Crystal & Theory & Result \\
\hline
WS$_{2}$ with Ta impurities at 10^19.8 cm⁻³, grown at 1100 °C under conditions corresponding to 0.3 on a scale from anion-poor (0) to anion-rich (1) & our DFT code (r²SCAN) & log₁₀ of the valence-band hole concentration in cm⁻³ 19.80; supersaturation (μ − μ$_{sat}$) -0.664 eV \\
aluminum-doped 4H-SiC with a doping concentration of 10^18 cm⁻³, grown at 2100 °C and anion share 1 & VASP (PBEsol with hybrid band edges) & log₁₀ of the valence-band hole concentration in cm⁻³ 15.87; log10(compensating charge concentration [cm^-3]) 14.73; supersaturation (μ − μ$_{sat}$) -1.64 eV \\
GaSe with Cd impurities at 10^16.55 cm⁻³, grown at 740 °C under conditions corresponding to 1 on a scale from anion-poor (0) to anion-rich (1) & VASP (PBEsol with hybrid band edges) & log₁₀ of the valence-band hole concentration in cm⁻³ 15.97; log10(compensating charge concentration [cm^-3]) 15.87; supersaturation (μ − μ$_{sat}$) -0.281 eV \\
ZnTe, doped with 10^17.05 cm⁻³ Li, grown at 720 °C with anion share 1 & VASP (PBEsol with hybrid band edges) & log₁₀ of the valence-band hole concentration in cm⁻³ 17.16; acceptor binding energy 0.0447 eV; log10(compensating charge concentration [cm^-3]) 15.1; supersaturation (μ − μ$_{sat}$) -0.712 eV \\